GaCdInO₄ (R3m, #160) by PBEsol → a 3.378 Å, c-axis length 27.04 Å, volumetric mass density 6.729 g/cm³, mean nearest-neighbour distance 2.037 Å
Zn₃GeO₄ (Cm, #8), on the lattice of Sn3GeO4 by LDA (remark: doubtful: a control may not isolate what it is meant to, or may not be quite as described) → density of electronic states g(E) within roughly 0.2 eV on either side of the Fermi level 0.131 states/eV per atom
cubic SrSnO3 (Pm-3m), at 7.5 GPa by PBE → a 4.048 Å, volumetric mass density 6.368 g/cm³, mean nearest-neighbour distance 2.192 Å, average of the 6 shortest interatomic distances from the Sn site 2.024 Å [measured: SrSnO3 (perovskite, Pnma) at ambient pressure: density 6.434 g/cm³ (from unit-cell volume)]
FeGa2S4, sheet by rSCAN (remark: not the ground state) → magnetic moment per atom 0.57 μB/atom